We ran PBE+D3(BJ) on monoclinic InGaAlN3 (#9) (remark: doubtful: it includes the strain energy of another functional's geometry) and found that its energy of formation is -0.62 eV per atom.
We ran PW91 on ReTiS2Se2 (P3m1) (remark: doubtful: it includes the strain energy of another functional's geometry) and found that its energy of formation is -0.69 eV per atom.
We ran PET-OMAD-S (machine-learned potential) on orthorhombic TaNb2P3 (#43) ((001) biaxial strain, ε∥ = +1.5%, ε⊥ = 0) and found that its energy relative to the unstrained cell is 9.757 meV/atom and its mean in-plane stress, positive in tension is 6.509 GPa.
We ran r2SCAN meta-GGA on TiPtSi2 (P21/m) (+0.75% biaxial strain in the (001) plane) and found that its density of states within about 0.2 eV of the Fermi level is 0.292 states/eV per atom.